Computed values

| Crystal | Space group | System | Theory | Fermi contact hyperfine coupling a_iso of ¹⁷O [MHz] | Anisotropic ¹⁷O hyperfine coupling constant b (A∥ = a + 2b) [MHz] | ¹⁷O C_Q [MHz] | Quadrupolar asymmetry parameter η_Q | Site spin magnetisation (Voronoi-cell integration) [electrons] | p-orbital spin population in the atom's PAW sphere [electrons] |
|---|---|---|---|---|---|---|---|---|---|
| α-Al2O3 | R-3c | bismuth incorporated on the aluminum sublattice, charge -1, spin 1/2, about C3 symmetry, nucleus: O with 3 Al at 1.81 to 1.91 Å and 1 Bi at 2.14 Å, 2.14 Å from the atom with the most spin, mean of 3 alike | DFT-HSE06 | 1.00 | -3.71 | -2.28 | 0.75 | 0.028 | 0.009 |